{"compound": "Na₂ZnBr₄", "space_group": "#65", "system": "(001) plane strained biaxially by +2%", "method": "r2SCAN", "energy relative to the unstrained structure [meV/atom]": 2.113, "average in-plane stress (tensile positive) [GPa]": 0.633}
{"compound": "Sr₂Zn₃Ga₄Si", "space_group": "#115", "system": "(001) plane strained biaxially by -0.8%", "method": "PET-MAD-S 1.6 (machine-learned potential)", "energy relative to the unstrained structure [meV/atom]": 0.670, "average in-plane stress (tensile positive) [GPa]": -0.683}
{"compound": "SrPbHf₂O₆", "space_group": "#44", "system": "(100) plane strained biaxially by -1.5%", "method": "MACE-MPA-0 (machine-learned potential)", "energy relative to the unstrained structure [meV/atom]": 6.553, "average in-plane stress (tensile positive) [GPa]": -5.075}
{"compound": "C7H6ClN3O4S2", "space_group": "P1", "system": "+1.5% biaxial strain in the (001) plane", "method": "r2SCAN+D3(BJ)-ATM", "energy relative to the unstrained structure [meV/atom]": 0.376, "average in-plane stress (tensile positive) [GPa]": 0.346}
{"compound": "Mg₃Sn₃Se₂Te₄", "space_group": "#12", "system": "uniaxial [001] strain of +1%", "method": "SOGGA11", "energy relative to the unstrained structure [meV/atom]": 0.367, "σ (uniaxial, tension positive) [GPa]": 0.483}
{"compound": "SrAg2SnS3Se", "space_group": "P1", "system": "+1.5% uniaxial strain along [010], other dimensions held", "method": "PBEsol", "energy relative to the unstrained structure [meV/atom]": 0.855, "σ (uniaxial, tension positive) [GPa]": 0.832}
{"compound": "MoSiGe", "space_group": "#153", "system": "(112̄0) plane strained biaxially by -0.75%", "method": "PET-MAD-S 1.6 (machine-learned potential)", "energy relative to the unstrained structure [meV/atom]": 2.145, "average in-plane stress (tensile positive) [GPa]": -3.249}
{"compound": "D019 Ti₃Sn", "system": "uniaxial [0001] strain of -0.75%", "method": "r2SCAN", "energy relative to the unstrained structure [meV/atom]": 0.780, "σ (uniaxial, tension positive) [GPa]": -1.520}